[EAM (force field)] Fe6Pt5Ni in Immm: atomic volume = 12.5 Å3/atom
[GGA-PBEsol] Ti6BSb2 in P-62m: atomic volume = 16.2 Å3/atom
[r²SCAN+rVV10] CrAsS4 in C2/m: atomic volume = 21.0 Å3/atom
[EAM (force field)] Fe2PtCo6 in C2/m: atomic volume = 11.5 Å3/atom
[GGA-PBEsol] CoPt2Rh12 in I4/m: atomic volume = 13.5 Å3/atom
[vdW-DF3-opt1] Ta3Ag2 in Fmmm: atomic volume = 17.3 Å3/atom
[GGA-PBEsol] Rb4K8SbAsBi2 in Imm2: atomic volume = 44.1 Å3/atom
[r²SCAN] BaSrMgH6 in P3m1: atomic volume = 13.1 Å3/atom
[r²SCAN+D3(BJ)] SnWMoS6 in Cm: atomic volume = 19.6 Å3/atom
[GGA-PBEsol] CeOBiS2 in P4/nmm: atomic volume = 21.0 Å3/atom
[SevenNet-0 (machine-learned potential)] AuAgCuIn in P3m1: atomic volume = 17.9 Å3/atom
[B3LYP] Cs2InBr5 in P4/mmm: atomic volume = 45.9 Å3/atom